When rhombohedral Ni3 Sn2 in R-3m, rhombohedral is calculated with r2SCAN meta-GGA, the unscreened Drude plasma energy is 2.69 eV, the lowest bare plasma energy over all polarisations is 2.62 eV, the lowest plasmon frequency is 15.48 eV, the Q_LSP (−ε′/ε″) at 633 nm is 0.55, the opaque-surface solar absorptance α_sol is 40 % and the T_vis of a 10 nm film is 35 %. We ran r²SCAN+rVV10 on monoclinic Na3 Np2 Sb1 Te6 in C2/m, monoclinic and found that its average electron effective mass is 0.92 m0. We ran r²SCAN+rVV10 shifted to the HSE06 gap on tetragonal Ca1 Pb4 Se5 in I4/mmm, tetragonal and found that its ordinary refractive index at 589 nm is 4.94 and its refractive index nc at 589 nm is 4.49. We ran r2SCAN meta-GGA on monoclinic Mg2 Na3 O6 Sb1 in C2/m, monoclinic and found that its conduction-band density-of-states effective mass is 0.41 m0, its 300 K effective density of conduction-band states NC is 6.6e+18 cm⁻³, its energy separation to the next conduction band is 3.78 eV, its mh* is 5.9 m0, its valence-band density-of-states effective mass is 13 m0 and its valence band effective density of states Nv at 300 K is 1.2e+21 cm⁻³. We ran r2SCAN meta-GGA on triclinic Cs2B4O5(OH)4·H2O in P-1, triclinic and found that its Cs 5p electron count per atom (filled states) is 6.0, its occupied Cs 5p band center relative to the valence band maximum is -5.92 eV, its H 1s electron count per atom (filled states) is 0.4, its occupied H 1s band center relative to the valence band maximum is -6.27 eV, its B 2p electron count per atom (filled states) is 1.1 and its occupied B 2p band center relative to the valence band maximum is -4.75 eV. When tetragonal Al1 Ga1 Li2 Ni2 Ti2 in P-4m2, tetragonal is calculated with r2SCAN meta-GGA, the mean Bader atomic volume of lithium is 2.9 Å³, the mean Bader atomic volume of titanium is 11.3 Å³, the mean Bader atomic volume of nickel is 21.6 Å³, the mean Bader atomic volume of gallium is 18.4 Å³ and the mean Bader atomic volume of aluminum is 11.3 Å³. We ran r²SCAN shifted to the HSE06 gap on monoclinic Al1 O12 Pu3 Tl2 in C2/m, monoclinic and found that its zero-frequency electronic refractive index is 2.27, its ion-clamped dielectric constant is 5.15, its n at 589 nm is 2.48, its optical anisotropy Δn in the long-wavelength limit is 0.221, its 589 nm birefringence is 0.415 and its photon energy at which the direct absorption coefficient reaches 1 μm⁻¹ is 2.49 eV. When rhombohedral Li1 Nb1 O6 Sr3 in R-3c, rhombohedral is calculated with r²SCAN shifted to the HSE06 gap, the photon energy at which the direct absorption coefficient reaches 1 μm⁻¹ is 5.08 eV, the theoretical absorption onset energy minus bandgap is 0.19 eV, the photon energy at which the direct absorption coefficient reaches 10 μm⁻¹ is 5.30 eV, the direct-transition absorption coefficient α(589 nm) is 0.00 per μm and the η_max of an ideal 0.5 μm thick solar cell (direct transitions only) is 0.0 %. We ran HSE06 hybrid DFT on monoclinic Ca2 P3 Pa1 in C2/m, monoclinic and found that its theoretical smallest direct band-gap energy Eg,dir is 1.64 eV, its theoretical Eg (with SOC) is 1.43 eV and its theoretical smallest same-k valence-to-conduction gap with SOC is 1.61 eV. When monoclinic In3 Sb1 Se6 in P21/m, monoclinic is calculated with r²SCAN+rVV10, the atomic volume is 25.8 A^3/atom. When LaCuMgFeO6 in Pc is calculated with r²SCAN+U, the mean Bader charge on lanthanum atoms is 2.17 e, the mean Bader charge on copper atoms is 1.25 e, the mean Bader charge on magnesium atoms is 1.77 e, the mean Bader charge on iron atoms is 1.93 e and the mean Bader charge on oxygen atoms is -1.19 e. We ran r²SCAN+rVV10 shifted to the HSE06 gap on orthorhombic Ga1 P1 Se4 in P222, orthorhombic and found that its theoretical absorption onset energy minus bandgap is 0.21 eV, its photon energy at which the direct absorption coefficient reaches 10 μm⁻¹ is 3.11 eV, its direct-transition absorption coefficient α(589 nm) is 0.00 per μm and its η_max of an ideal 0.5 μm thick solar cell (direct transitions only) is 7.9 %.